Calculated properties

Formula & Symmetry & Case & Functional & Remark & Result \\
\hline
α-cristobalite SiO2 (101) with silanol number αOH = 4.9 nm⁻² (single silanols) & - & Cl atom (in Cl2H2MoO2; bonded to Mo; accepting 2 H bonds from O) of the adsorbed product of the step O-MoCl3(OH)* + H2O → O-MoCl2(OH)2* + HCl (earlier: MoCl5 binds at O-H and loses Cl as HCl, then H2O replaces the grafted group's Cl with OH, releasing HCl), coverage 0.61 × 10¹⁴ cm⁻² & PBEsol ΔSCF on r²SCAN+rVV10 geometries & its lab check passed, but had no case like this; the product may have lower forms & BE(Cl 2p3/2) relative to E_vac of the surface prior to adsorption (single-line experimental calibration) 204.63 eV \\
zinc-blende SiGe & - & Re_Si center, atomically ordered alloy, net magnetization 1 μB/cell (q = 0), 0 μB/cell (q = -1) & HISS & - & mass-weighted atomic displacement between the relaxed 0 and -1 charge states 0.75 amu^½ Å; maximum ionic displacement between the 0 and -1 charge states 0.03 Å \\
amorphous InGaZnO4 with a low mass density of 4.75 g cm⁻³ & - & Ga atom (bonded to 4 O; to 5 O without the defect; 2.58 Å from the defect) at interstitial H (charge +1; as a hydroxyl; nearest metals Ga at 2.3 Å, Ga at 2.6 Å, In at 2.7 Å, Ga at 2.9 Å and Ga at 3.1 Å) & DFT (r2SCAN) & not checked against measurements; a learned potential made the glass; includes a lasting rearrangement of the glass; without the cell's charged background, about 0.2 eV higher per unit of positive charge; with the core hole its sign may differ & initial-state contribution to the Ga 1s binding energy shift from the average over Ga atoms in the defect-free film 0.04 eV; change in the atom's initial-state Ga 1s binding energy on introducing the defect 0.37 eV \\
YAG (YAG) & Ia-3d, No. 230 & P_O center, using elemental reference phases for the atomic chemical potentials & r²SCAN with HSE06 band edges & not checked against measurements & energy of defect formation with the Fermi level at the gap centre 8.67 eV; ground-state defect charge for EF − EV = Eg/2 1 e \\
elementary step IrF4* + * → IrF3* + F* on Ir(111) & - & - & rev-vdW-DF2 & - & TS Ir···F distance (bond cleavage) 2.14 Å; rigid-slab imaginary frequency at the first-order saddle point, given as a positive number 81 1/cm; net adsorbate charge at the transition state from Bader analysis -0.95 e; ZPE correction to the forward barrier -0.02 eV \\
boron and yttrium co-doped AlN, hexagonal BN-like polymorph with planarity enforced, 16.7% and 16.7% of cation sites respectively & - & σ = 0, single SQS configuration, Al32B8Y8N48 & DFT-PBEsol & not checked against measurements & E − Ewz 245.9 meV per formula unit \\
non-crystalline In–Ga–Zn oxide with [In]:[Ga]:[Zn] = 4:2:3 & - & O atom (neighbours Ga at 1.89 Å (which has 5 O), Zn at 2.08 Å (5 O), In at 2.10 Å (6 O), In at 2.26 Å (6 O)), pristine, quenched model 4 & LAK ΔSCF on r²SCAN geometries & not checked against measurements; a learned potential made the glass & ΔBE(O 1s) relative to the O mean in the defect-free film -0.44 eV \\
bare α-Al2O3(0001) & - & reaction Al(hfac)3* + 3 H* (on O) → Al vacancy holding 3 H + Al(hfac)3(g) at a top Al atom (originally bonded to 3 O), 1.37 nm² cell & rev-vdW-DF2//r²SCAN+rVV10 & not checked against measurements; a state may be metastable; crowded by its periodic images & energy to desorb the etch product 4.15 eV \\
(111) planar fault of intrinsic type in a random face-centered cubic Cu0.75Ag0.25 alloy & - & in the absence of segregation & PBEsol on r²SCAN geometries & the same calculation in r2SCAN missed its lab check & stacking fault energy 36.4 mJ/m² \\
coincidence interface of Al3Sc(111) with Ta-terminated WC-type TaN(0001) & - & periodic interface cell with 1:4 surface cells, 0° between the lattices, TaN strain -1.6% × -1.6% & DFT (r2SCAN) & this method missed its lab check; an idealized interface & work of adhesion per unit area 4.36 J m-2 \\
hydroxylated monoclinic ZrO2(-111), with 4.5 bridging OH per nm² & - & surface Zr atom (bonded to 6 O, and to O of the adsorbate; 1.8 Å below the adsorbate-free surface's top heavy atom) beside intact adsorbed MoO2Cl2, coverage 0.75 per nm² & r²SCAN on r²SCAN+rVV10 geometries & a bond of the surface opens & ground-state Bader charge of Zr 2.64 e; Zr Bader charge (core-hole state, incl. hole charge) 2.70 e \\
orthorhombic silicon carbodiimide nitride & Aea2, No. 41 & Ti_Si center & DD-RSH-CAM & this charge state isn't settled & nearest-neighbor Ti-N distance (charge state +1) 1.86 Å; displacement of Ti from the lattice site in charge state +1 0.10 Å; nearest-neighbor Ti-N distance (charge state 0) 1.86 Å; displacement of Ti from the lattice site in charge state 0 0.10 Å; nearest-neighbor Ti-N distance (charge state -1) 1.95 Å; displacement of Ti from the lattice site in charge state -1 0.23 Å \\
near-interfacial V_O defect containing 2 added H atoms, a-HfO2 on a-InGaZn4O7 & - & a-HfO2 side of interface 1, d = 1.8 Å & hybrid DFT (HSE06) & one site in one model & net spin magnetic moment in charge state 0 0.00 μB \\
the gas-phase reaction Cr(CO)5(NMe3) → Cr(CO)5 + NMe3 & - & - & r²SCAN-D4//PBE0-D3(BJ) & this method missed its lab check & reaction enthalpy for bond cleavage at 298 K 129.0 kJ mol⁻¹ \\
gaseous SiMe(OMe)3 & - & name: trimethoxy(methyl)silane & ωB97M-V without VV10//ωB97X-D3(BJ) & - & permanent dipole moment 1.18 D \\
gas-phase dissociation BMe(OH2) → BMe + H2O & - & - & r²SCAN-D4//ωB97X-D3(BJ) & not checked against measurements & D_0 0.20 eV \\
gas-phase reaction InH2(OEt) → InH2 + OEt & - & - & a collision-limit estimate on CCSD(T)//PBE0-D3(BJ) & not checked against measurements & upper bound on log10(k∞/s⁻¹) at 200 °C -18.7; upper bound on log10(k∞/s⁻¹) at 300 °C -12.3; upper bound on log10(k∞/s⁻¹) at 400 °C -7.7 \\
HfZrO4 & Pc & Ga on Hf's site, polar orthorhombic phase, Hf and Zr in alternate (001) planes, charge +1, spin 1, about C1 symmetry, nucleus: O with 1 Hf at 2.05 Å and 2 Zr at 2.05 to 2.17 Å, 2.77 Å from the atom with the most spin & hybrid DFT (HSE06) & a lower, rearranged state exists & principal component of A(¹⁷O) with the smallest absolute value -1.18 MHz; intermediate-magnitude principal value of the ¹⁷O hyperfine tensor -1.26 MHz; ¹⁷O principal hyperfine coupling constant (largest in magnitude) -10.5 MHz; core correction A1c to the ¹⁷O Fermi-contact hyperfine coupling 2.44 MHz \\
O vacancy in an W(110)-electrode stack of amorphous HfO2 holding 6.2 more O per nm² & - & mixed Hf/W site (1 Hf, 2 W), 1.5 Å from the electrode's outermost plane at interface 1, 8.8×10¹³ cm⁻² & DFT-PBEsol & one site in one model; only its sign was checked against measurements & shift in electron barrier height (positive if the EWF increases) -0.01 eV \\
reaction Al(C2H5)3* + ScCp2Cl* → Al(C2H5)3Cl* + ScCp2* on Al/Sc-terminated Al3Sc(111) & - & - & harmonic transition-state theory on RPBE//rev-vdW-DF2 & - & log₁₀(k1/s⁻¹), forward step, per site with θ = 1 for each adsorbed reactant, T = 200 °C 4.4; log₁₀(k1/s⁻¹), forward step, per site with θ = 1 for each adsorbed reactant, T = 300 °C 6.0; log₁₀(k1/s⁻¹), forward step, per site with θ = 1 for each adsorbed reactant, T = 400 °C 7.0; log10 of the reverse rate coefficient in s⁻¹ per surface site at 300 °C, for unit coverages of the reacting species 11.2 \\
beta-silicon carbide & - & magnesium interstitial migration, path: the lowest for long-range travel, charge +2 & DFT-PBEsol & not checked against measurements & migration energy ΔEm 2.44 eV; migration volume ΔVm = ∂Em/∂P 1.5 Å³; biaxial strain sensitivity of the activation energy for migration, (001) plane, tension positive -27 meV/%; minimum strain derivative of the migration barrier over orientations, uniaxial stress along [110] (tensile strain positive) -75 meV/%; upper limit over orientations of the slope of hopping barrier versus tensile strain, uniaxial loading along [110] 46 meV/% \\
germanium-doped InAs (F-43m) with a dopant concentration of 5.6×10²⁰ atoms/cm³ (3.12% of the arsenic replaced) & - & neutral dopants in a periodic supercell, lattice constants fixed at the undoped r2SCAN+rVV10 values, without SOC & DFT (r2SCAN) & not checked against measurements & free-hole density normalized to the dopant density (p/N_dop) 1 \\
La-doped wurtzite Ga0.75Sc0.25N with La on 8.33% of cation sites & - & σ = 0, single SQS configuration, Ga32Sc12La4N48 & hybrid DFT (HSE06) & not checked against measurements & √(C33^D/ρ) 6.81 km s⁻¹ \\
gaseous SiHCl2 & - & name: dichlorosilyl radical & binary-encounter-Bethe (BEB) theory on Hartree-Fock orbitals with an ωB97M-V threshold & not checked against measurements & electron energy at which the ionization cross section peaks 67 eV \\